Simulation summary

Compound & Symmetry & System & Functional & Lateral strain in the [0001] direction at 30% elongation [%] \\
\hline
GaN (gallium(III) nitride) & P6₃mc, no. 186 & hexagonal wurtzite, uniaxial [21̄1̄0] tension superimposed on a constant hydrostatic tensile preload of 2 GPa, other stresses relaxed, stress and strain zeroed after preloading & r2SCAN & -5.1 \\